Computed values

According to r2SCAN, K₄CdGa₁₂Sb₆P₄ in I4̄3m, #217 has a shear modulus of elasticity of 34 GPa and a modulus of elasticity in tension of 84 GPa.